DFT results

hexagonal close-packed lanthanum by DFT-LDA -> electronic DOS in a window of about ±0.2 eV centered on the Fermi energy 1.735 states/eV per atom, avg. Fermi velocity v$_{F}$ 3.865 10⁵ m/s